formula, space group, functional, absorption of a small sphere in water (400 to 700 nm) [μm²/μm³], absorption of a small sphere in water (700 to 1350 nm) [μm²/μm³]
In5Mg4Ca, P4/mmm, DFT (r2SCAN), 11, 1.5
AuPt2ZnO6, Cmmm, DFT (r2SCAN), 4.2, 4.9